rhombohedral Y6BiO12 (R-3), -2.4% [0001] uniaxial strain, lateral dimensions fixed
functional: DFT-r2SCAN
mean density of states in a window of roughly ±0.4 eV centred on EF: 0.552 states/eV per atom
elastic strain energy: 6.783 meV/atom
σ (uniaxial, tension positive): -6.668 GPa